{"compound": "cubic K3BiO3", "space_group": "I-43m, no. 217", "method": "HSE06 hybrid DFT", "net magnetization [μ_B/atom]": 0.00}
{"compound": "rhombohedral Sc3InO6", "space_group": "R3, no. 146", "system": "(0001) surface", "method": "r2SCAN meta-GGA", "surface energy [J m-2]": 1.54}
{"compound": "monoclinic TlSr2MnMoReO12", "space_group": "C2/c, no. 15", "method": "r2SCAN meta-GGA", "calculated electronic band gap [eV]": 0.22}
{"compound": "CsCu5AuP2", "space_group": "P4/mmm", "method": "r2SCAN meta-GGA", "shear modulus [GPa]": 20, "Young's modulus (Y) [GPa]": 50}
{"compound": "scheelite-type potassium perruthenate", "method": "r2SCAN meta-GGA", "density [g/cm3]": 3.37, "energy relative to the most stable decomposition products [meV/atom]": -17, "atomisation energy per atom [eV/atom]": 4.31, "measured": "density = 3.32 g/cm³"}
{"compound": "orthorhombic AgAlSeS", "space_group": "Pna2_1, no. 33", "method": "r2SCAN+rVV10", "cell volume per atom [Å³ per atom]": 22.6}
{"compound": "Nd8SiO4(AsO4)7", "space_group": "I222", "method": "r2SCAN meta-GGA", "density [g/cm3]": 5.38, "energy relative to the most stable decomposition products [meV/atom]": 31}
{"compound": "hexagonal Pd6In2B", "space_group": "P6_3mc, no. 186", "system": "(10-10) surface", "method": "DFT (PBEsol)", "E_vac − E_F [eV]": 4.44}
{"compound": "Ni20Al3B6", "space_group": "Fm-3m", "system": "(100) surface, no spin", "method": "r2SCAN meta-GGA", "surface energy [J m-2]": 2.65}
{"compound": "monoclinic PbCu12Be5Ge6Se24", "space_group": "C2, no. 5", "method": "r2SCAN meta-GGA", "formation energy [eV/atom]": -0.40}
{"compound": "hexagonal ordered Hf0.75Ti0.25", "space_group": "P6_3/mmc, no. 194", "method": "r2SCAN meta-GGA", "cell volume per atom [Å³ per atom]": 21.0}
{"compound": "orthorhombic Ca4MgTe2Se3", "space_group": "Imm2, no. 44", "method": "r2SCAN meta-GGA", "density [g/cm3]": 4.10, "energy relative to the most stable decomposition products [meV/atom]": 48, "atomisation energy per atom [eV/atom]": 4.17}
{"compound": "rhombohedral SbSe", "space_group": "R-3m, no. 166", "method": "r2SCAN+D4", "density [g/cm3]": 6.15, "energy relative to the most stable decomposition products [meV/atom]": 107, "total DOS at the Fermi energy [per eV per atom]": 0.65}
{"compound": "Si4SeS7", "space_group": "Cccm", "method": "r2SCAN+rVV10", "net magnetization [μ_B/atom]": 0.00}
{"compound": "Sc3Zr7C9", "space_group": "P1", "method": "r2SCAN meta-GGA", "bulk modulus B_0 [GPa]": 185}
{"compound": "tetragonal NaTi3Ru2IrAlBi", "space_group": "I-4m2, no. 119", "method": "DFT (PBEsol)", "cell volume per atom [Å³ per atom]": 17.7}